We ran r2SCAN on Pu2Co (P-62m, hexagonal) (remark: doubtful: it relaxed to a cell whose proportions differ from the given one's by over 8%) and found that its cell volume per atom is 22 Å3/atom.

When Pd2AgCu3 (P4/mmm, tetragonal) is calculated with r2SCAN, the cell volume per atom is 14 Å3/atom.